Calculated properties

Formula	Space group	System	Functional	Remark	Result
AlNi	No. 221	substitutional Cr on the Al site	DFT (PBEsol)	-	local magnetic moment of the Cr defect atom along the cell's 2.56 μB
splitting of the Si–N linkage of Si(NHSiH3)(OSiH3)(OH)-NHSiH3 (a molecular model of silicon oxynitride) by HF acting with the H3O⁺ cation in aqueous media	-	associative mechanism, not the lowest pathway located, 3 additional explicit waters, preformed etchant complex at 1 mol/L	ωB97M-V/C-PCM//B3LYP-D4	this method missed its lab check; rough, as a constrained structure stands in for a saddle; ωB97M-V's Si-N barriers are far below those from measured etch rates	Gibbs energy barrier at 25 °C (largest rise from the reactants or any minimum reached first) 24.3 kJ/mol